Simulation summary

Compound	Space group	Case	Functional	Result
cinnabar (HgS)	P3221	+2.25% shear strain between [0001] and [1-100]	SevenNet-l3i5+D3(BJ) (machine-learned potential)	lowest zone-center optical phonon frequency (negative if imaginary) 34.71 1/cm
α-Zn2V2O7	C2/c	+0.75% shear strain between [010] and [100]	DFT-PBEsol	lowest zone-center optical phonon frequency (negative if imaginary) 72.51 1/cm; average high-frequency dielectric constant 4.478; long-wavelength index of refraction (isotropic average) 2.116
Ba2LaO3F	P4/nmm, no. 129	-	SevenNet-l3i5 (machine-learned potential)	lowest zone-center optical phonon frequency (negative if imaginary) -96.49 1/cm
intermetallic PdCuGa2	Fm-3m, no. 225	-	vdW-DF2	lowest zone-center optical phonon frequency (negative if imaginary) 62.96 1/cm
Bi3S3O2	I4/mmm	+2.4% biaxial strain in the (001) plane	PET-OMat-S+D3(BJ) (machine-learned potential)	lowest zone-center optical phonon frequency (negative if imaginary) 10.10 1/cm
Cu2Bi2O2SSe	P4mm, no. 99	+1.2% uniaxial strain along [001]	r²SCAN+D3(BJ)	lowest zone-center optical phonon frequency (negative if imaginary) 47.83 1/cm
CsK4Cl5	Immm	on the lattice of CsRb4Cl5	DFT-PBEsol	lowest zone-center optical phonon frequency (negative if imaginary) 32.65 1/cm; average high-frequency dielectric constant 2.301; long-wavelength index of refraction (isotropic average) 1.517
Au2InAlS2Se2	C2, no. 5	-	DFT-HSE06	lowest zone-center optical phonon frequency (negative if imaginary) 29.73 1/cm